Computed values

Formula	Symmetry	System	Method	Remark	Result
SnGeSi4	P3m1	under uniaxial strain of -0.75% in the [1-100] direction	PBE	-	average transverse strain 0.151 %
Al2Ge4O11	P-1	under uniaxial strain of +1% in the [010] direction	rev-vdW-DF2	-	mean atomic volume 13.9 Å^3/atom
ordered Mg0.75Zn0.25S	Pm-3m	at 6 GPa	PBEsol	-	enthalpy relative to the R-3m phase 0.26 meV/atom
HfGeO4	Cmmm	-	PBEsol	-	formation enthalpy -2.60 eV atom⁻¹
L10 GaTi	P4/mmm	+1.6% isotropic strain within the (001) plane	SevenNet-0 (machine-learned potential)	without LO-TO splitting	highest optical phonon frequency at Γ 199 cm⁻¹
KNa2S3	Amm2	-	PBE	-	maximum first-shell bond length around sulfur 2.151 angstrom
VRuLa2O6	P4/mmm	at 5 GPa	SevenNet-l3i5 (machine-learned potential)	-	mean atomic volume 12.2 Å^3/atom
SnZn3O4	Imm2	-	r2SCAN	doubtful: it includes the strain energy of another functional's geometry	formation enthalpy -1.38 eV atom⁻¹
K2Na3Cl5	I4/mmm	-	HSE06	-	calculated energy gap 6.31 eV
ordered Al0.5Ga0.5VSe4	C2	-	r²SCAN+D3(BJ)-ATM	-	calculated energy gap 0.37 eV
ZrCoP2	P4/nmm	under uniaxial strain of +2% in the [001] direction	PBE	-	average transverse strain -0.516 %
SnCdSSe	R3m	on the lattice of SnGeSSe	LDA	-	lowest optical phonon frequency at Γ (imaginary shown as negative) 78.47 cm⁻¹
MgSeO4	Cmcm	-	BLYP	-	calculated energy gap 3.19 eV
ordered Ca0.5Sr0.5ZrO3	Cmmm	-	rigid-ion Morse (force field)	without LO-TO splitting	highest optical phonon frequency at Γ 880 cm⁻¹
GaScIn2O6	P-6m2	in the In2ScAlO6 lattice	MACE-MPA-0 (machine-learned potential)	-	bulk modulus 172 GPa
VSi5C6	P-4m2	under uniaxial strain of +1.5% in the [001] direction	PBEsol	-	calculated energy gap 0.00 eV